DFT results

DFT-r2SCAN predicts that monoclinic NbNO in C2/m has a low-frequency dielectric constant of 54.3. DFT-PBEsol predicts that rhombohedral Ra2LaSbO6 in R-3 has a low-frequency dielectric constant of 25.8. GAM gives tetragonal Na2TlNbO4 in I-42m (-1% (001) biaxial strain) a low-frequency dielectric constant of 21.4. DFT-r2SCAN gives rhombohedral MgSc2SnO6 in R3 (under 12 GPa) a low-frequency dielectric constant of 12.2. DFT-r2SCAN gives cubic BaSrCdMoO6 in F-43m (keeping the BaSrZnMoO6 lattice) a low-frequency dielectric constant of 53.2. DFT-PBEsol predicts that tetragonal LuSb2O4Cl in P4/mmm (ε_biax = +2.4% in the (100) plane, all other strains zero) (remark: doubtful: two programs disagree under PBEsol) has a low-frequency dielectric constant of 55.4. r²SCAN+D4 predicts that wurtzite SiC (shear strain of +4.5% between the [1-100] and [11-20] directions) has a low-frequency dielectric constant of 10.0. Measurements on unstrained SiC (phase not stated) find a static permittivity of 9.7 (298 K). DFT-PBEsol gives Y2SSe2 in Immm a low-frequency dielectric constant of 17.0. DFT-PBEsol predicts that hexagonal HgO has a low-frequency dielectric constant of 10.9. In experiments on HgO (yellow, Pnma), the static permittivity is 9.4 (298 K, at 100 kHz). r²SCAN+D3(BJ)-ATM gives tetragonal ordered LiI0.25Cl0.25Br0.5 in I-4 a low-frequency dielectric constant of 4.7. DFT-PBEsol gives orthorhombic NaCuSe in Cmcm (under 6 GPa) a low-frequency dielectric constant of 11.5. DFT-PBEsol predicts that delafossite YCuO2 in R-3m (+2% [11-20] uniaxial strain) has a low-frequency dielectric constant of 11.4. DFT-PBEsol gives tetragonal LiSr2CuO4 in P4/mmm (remark: doubtful) a low-frequency dielectric constant of 14.8. DFT-PBEsol predicts that rhombohedral ordered In0.2Al0.8Sb in R3m (remark: doubtful) has a low-frequency dielectric constant of 14.3. r²SCAN+D4 predicts that hexagonal CsC in P-62m has a low-frequency dielectric constant of 9.4. DFT-r2SCAN gives Mg2SnGeN4 in Pmn21 a low-frequency dielectric constant of 9.2. DFT-PBEsol predicts that tetragonal ordered AlAs0.2Sb0.8 in I-4 has a low-frequency dielectric constant of 13.1. DFT-r2SCAN gives monoclinic SrGa4O7 in C2/c (+0.75% [010] uniaxial strain) a low-frequency dielectric constant of 9.6. DFT-r2SCAN predicts that cubic Ba2SrWO6 in Fm-3m (keeping the Ba2CaWO6 lattice) has a low-frequency dielectric constant of 42.7. DFT-r2SCAN predicts that tetragonal CsCaP in P4/nmm (-1% (001) biaxial strain) has a low-frequency dielectric constant of 11.2. DFT-PBEsol predicts that ScIn2N3 in Imm2 (remark: doubtful) has a low-frequency dielectric constant of 12.6. DFT-PBEsol gives cubic SrTeF6 in Fm-3m a low-frequency dielectric constant of 5.7. r²SCAN+D4 gives BaCaIn2Al2Te8 in P422 a low-frequency dielectric constant of 12.0. r²SCAN+D4 predicts that β-Ga2O3 in C2/m has a low-frequency dielectric constant of 10.9. Measurements on it find a static permittivity of 10 (β, monoclinic).